DFT results

(100) germanium substrate, originally bare with buckled dimers in a p(2×2) pattern, that has taken up 4.7 × 10¹⁴ HCl/cm², recoil ejection of Cl from the surface, momentum imparted along the outward normal to the topmost atom, Cl, held to the surface by 1 Cl-Ge bond, 1.28 nm² surface cell at 0 K; DFT-r2SCAN; length of its Cl-Ge bond to the surface (before the kick): 2.17 Å; Bader charge of the kicked Cl (before the kick): -0.52 e